DFT (PBEsol) predicts that W$_3$Zn$_2$CdIn$_6$ (Fmmm) (with the lattice vectors of W$_3$Zn$_2$CdAl$_6$) (remark: without LO-TO splitting) has an ω$_{max}$(Γ) of 282 cm⁻¹. DFT (r2SCAN) predicts that CuAlSn$_2$O$_6$ (R3) (external pressure of 8 GPa) (remark: without LO-TO splitting) has an ω$_{max}$(Γ) of 717 cm⁻¹.